First-principles data

Formula, Space group, Case, Method, Bulk modulus [GPa]
Bi2 In2 Sr1, "P6₃/mmc, no. 194", spin-restricted, r2SCAN+rVV10, 37